First-principles data

GeSiO₄ (P2₁, monoclinic), (100) surface plane, d_slab = 4.3 Å; DFT-LDA (remark: doubtful: it includes the strain energy of another functional's geometry); E_surf 0.57 J/m2